Calculated properties

an isolated neutral O–K atom pair (lowest-energy electronic solution found, vs. two non-interacting atoms) was studied in scalar-relativistic Hartree-Fock (remark: not checked against measurements), where its pair interaction energy at an interatomic distance of 1.4 Å equals 6.335 eV, its pair interaction energy at an interatomic distance of 1.5 Å equals 4.142 eV, its pair interaction energy at an interatomic distance of 1.6 Å equals 2.383 eV and its pair interaction energy at an interatomic distance of 1.8 Å equals 0.176 eV.
InGaZnO₄ (space group R3m) doped with 1.4×10²¹ cm⁻³ Tl on 11.1% of the Ga sites (non-SOC calculation, crystal with distinct Ga and Zn layers, ordered array of charge-neutral dopants, undoped lattice constants from r2SCAN) was studied in HSE06 on r2SCAN geometries (remark: this method missed its lab check), where its computed doping-induced band gap change between the host-like band edges equals -0.199 eV.
Within optB88-vdW//rev-vdW-DF2, the surface reaction Al(CH₂CHCH₂)(C₂H₅)_ads → Al(CH₂CHCH₂)_ads + C₂H₅_ads at the Al/Ni-terminated (110) surface of NiAl (remark: the same calculation in rev-vdW-DF2 missed its lab check) is found to have an activation energy from the adsorbed reactant of 0.81 eV.
Within PBEsol, V_{Fe} in ferrite (iron) is found to have a defect-induced change in total magnetic moment of -1.8 Bohr magnetons.